Simulation summary

At the r²SCAN+rVV10 level, an m-HfO2 (011) slab in vacuum (P21/c, 8 cation layers) (in-plane lattice relaxed, with areas as cut, bare) (remark: not checked against measurements) shows a mean surface M–(μ_2-O) bond distance of 1.97 Å, an average Bader charge of surface O_2c of -1.21 e, a mean surface M–(μ_3-O) bond distance of 2.11 Å and an average Bader charge of surface O_3c of -1.32 e.